| compound | symmetry | functional | compression modulus [GPa] | measured |
|---|---|---|---|---|
| Lu2PbS4 | Pnma | DFT-r2SCAN | 65 | - |
| CaY2BeO5 | Pna21 | DFT-r2SCAN | 162 | - |
| Ca3Cu4Ge4 | Immm | DFT-r2SCAN | 79 | - |
| CaFeO3 | Pnma | DFT-r2SCAN | 175 | - |
| AlZnPd2La | P4/nmm | DFT-r2SCAN | 99 | - |
| Ti4O3N | Pm-3m | DFT-r2SCAN | 230 | - |
| In2Te2Se | Cc | r2SCAN+rVV10 | 24 | - |
| BeCu2GeS4 | I-42m | DFT-r2SCAN | 89 | - |
| Cs2Pb2O3 | I213 | r2SCAN+rVV10 | 24 | - |
| La2BaH7 | I4/mmm | DFT-r2SCAN | 53 | - |
| ordered ZnTe0.875S0.125 | P-42m | r2SCAN+rVV10 | 55 | - |
| Ti3CS | P6_3mc | DFT-r2SCAN | 156 | - |
| AlPtDy | Pnma | DFT-r2SCAN | 124 | - |
| SrAgTeF | P4/nmm | r2SCAN+rVV10 | 55 | - |
| BaSeF | C2/m | r2SCAN+rVV10 | 47 | - |
| Sr4LaO(BO3)3 | Cm | DFT-r2SCAN | 92 | - |
| Ga3Pd2La | P6/mmm | r2SCAN+rVV10 | 118 | - |
| CaH4P2O8 | P-1 | DFT-r2SCAN | 50 | - |
| Pb3CdZr5 | P6_3/mcm | DFT-r2SCAN | 105 | - |
| Rb2LiCl3 | Cmcm | r2SCAN+rVV10 | 23 | - |
| Ag2MgSiTe4 | I-4 | r2SCAN+rVV10 | 46 | - |
| ZnMg2As2 | P3m1 | r2SCAN+rVV10 | 65 | - |
| FeLa3O6 | Cmc2_1 | r2SCAN+U | 123 | - |
| Ir7Cr3 | C2/m | DFT-r2SCAN | 292 | - |
| olivine-type SnMg2Se4 | - | r2SCAN+rVV10 | 48 | - |
| Ru2MnSn | Fm-3m | DFT-r2SCAN | 204 | - |
| VTi2O4 | C2/c | r2SCAN+U | 173 | - |
| cubic K3Sb | Fm-3m | DFT-r2SCAN | 15 | - |
| CrCl2F | C2/m | r2SCAN+rVV10 | 24 | - |
| zinc-blende CdSe | F-43m | DFT-r2SCAN | 52 | CdSe (P63mc): bulk modulus = 53.2 GPa (ultrasonics) |
| FeK2O4 | Pnma | r2SCAN+U | 32 | - |
| PbCa2SiN4 | I-42m | DFT-r2SCAN | 114 | - |